Computed values

compound & space group & system & theory & remark & result \\
\hline
ordered UNI$_{0.5}$Cl$_{0.5}$ & #99 & - & DFT (PBEsol) & - & largest local magnetic moment (spin contribution) 1.971 Bohr magnetons \\
V$_6$Cr$_2$Mo$_3$In & #71 & - & DFT (PBEsol) & - & D(E) averaged from about 0.4 eV below to about 0.4 eV above E$_F$ 0.821 states/eV per atom; G$_H$ 72.29 GPa; Young's modulus E in the Hill approximation 195.2 GPa; highest phonon frequency at q = 0 for the cell used in the calculation 322.3 cm⁻¹; alloy formation enthalpy from the Immm parent compounds V$_6$Cr$_5$In and V$_6$Mo$_5$In 4.118 meV atom⁻¹; Poisson's ratio (Hill) 0.350 \\
Nb$_2$RhCo$_2$ & #127 & - & hybrid DFT (HSE06) & - & D(E) averaged from about 0.2 eV below to about 0.2 eV above E$_F$ 0.498 states/eV per atom \\
Pt$_2$CuIn & #139 & (100) facet, film thickness 4.0 Å & hybrid DFT (HSE06) & doubtful: it includes the strain energy of another functional's geometry & surface energy per unit area 1.6 J/m^2 \\